First-principles data

Task: estimate the r2SCAN+rVV10 result for CuLaPbS3 (No. 62).
Answer: mh* along the heaviest direction 8.56 m_0, energy separation to the next band at the valence band maximum 0.11 eV, minimum interband spacing to the next-higher band over near-edge electron states 0.00 eV, minimum splitting between the top two valence bands near the VBM 0.00 eV, magnitude of the exchange splitting of the conduction band edge 0.00 eV and magnitude of the exchange splitting of the valence band edge 0.00 eV

Q: What does r2SCAN give for c-trizirconium tetranitride?
A: The theoretical density is 7.03 g/cm3, the energy above the convex hull of competing phases is 61 meV per atom and the E_coh per atom is 6.92 eV/atom.
Experimentally, Zr3N4 (I-43d) has a density of 7.15 g/cm³ (cubic (c-Zr3N4)).